HSE06 on r2SCAN+rVV10 geometries run on self-supporting (101)-cut sheet of orthorhombic HfO2 (polar space group Pmn2_1, No. 31) made up of 6 layers of cations, per 26 Å² surface cell, 1 O replaced with F on the negative polar face and as many F⁻ added to the positive one, axes of the 3.4 × 5.1 × 3.8 Å cell (remark: this method missed its lab check; it may have no barrier to the lower form; only metastable; the k-mesh can miss a band edge) finished: E_vac − E_VBM(bulk) at the positive polar surface = 8.00 eV, bulk-referenced IP on the negative side of the polarization = 7.91 eV